Task: estimate the DFT (LDA) result for Sr<sub>2</sub>TeSe<sub>2</sub> in I4/mmm, #139.
Answer: formation energy -1.7 eV atom⁻¹

Q: What does r2SCAN+D3(BJ) give for Hf<sub>4</sub>Se<sub>5</sub>S<sub>3</sub> in Pm, #6 (33% unlike-species pairs, Pm ordering)?
A: The formation energy is -1.7 eV atom⁻¹.